Computed values

crystal  space group  theory  result
monoclinic Cu2Na3O4  P21/c, No. 14  r2SCAN  energy above the convex hull 0.0 meV per atom; atomisation energy per atom 3.71 eV/atom; mass per unit volume 3.66 g/cm3
TiAgB  P-3m1  r2SCAN  average QTAIM atomic volume of Ti 10.4 Å³; average QTAIM atomic volume of Ag 20.1 Å³; average QTAIM atomic volume of B 8.9 Å³